Calculated properties

formula  space group  case  functional  result
K3RbCd2Cl4Br4  Amm2  -  r2SCAN  average volume per atom 32.2 A^3/atom
Co$_3$Ti$_5$  P4/mmm  $\mathrm{Ta_{Ti}}$ (site 1 of 3), 1 in 20  r2SCAN  density of states within about 0.4 eV of the Fermi energy 0.781 states/eV per atom; spin polarization P close to the Fermi level 21.95 %; net μ$_{spin}$ per cell 8.507 Bohr magnetons; largest single-site spin moment (m$_{max}$) 1.350 Bohr magnetons